compound  space group  case  method  remark  result
monoclinic CrHfS2Te2  P2/m  two-dimensional structure, number of layers: 1  PBEsol  doubtful: it includes the strain energy of another functional's geometry  ΔHf -0.74 eV atom⁻¹
trigonal CuNiRu  P3m1  silver atom occupying a ruthenium lattice site, on 1 of 9 sublattice sites  SevenNet-l3i5 (machine-learned potential)  -  ΔE_sub 1.17 eV
tetragonal Ga5La4Y  P4/mmm  (101) surface plane, 7.2 Å slab  HSE12s  -  calculated band-gap energy 0.00 eV
Sc4RuZnGa2  R-3m  -  HSE12s  -  density of states within about 0.4 eV of the Fermi energy 0.365 states/eV per atom
ScZn2Ge  P4/mmm  Si substituting for Ge, 1 in 8  r2SCAN  -  lattice parameter along the a axis 3.939 Å; cell length c 4.185 Å; doped-site bond distance d_avg, averaged over the 12 nearest neighbours 2.821 Å; ΔV/V (per-atom volumes) -0.495 %
Fe11Si5  Pm-3m  Sb substituting for Si (site 2 of 3), 10% Sb  r2SCAN  -  lattice parameter along the a axis 5.586 Å; doped-site bond distance d_avg, averaged over the 8 nearest neighbours 2.523 Å; ΔV/V (per-atom volumes) 2.797 %
monoclinic Mo2S7Se3W3  Cm  two-dimensional structure, 2 ML  optB88-vdW  -  cleavage energy Ecl 0.50 J m⁻²
cubic AgCu3Hf4Mg4Zn4  P-43m  -  PET-OMat-S (machine-learned potential)  -  ΔHf -0.15 eV atom⁻¹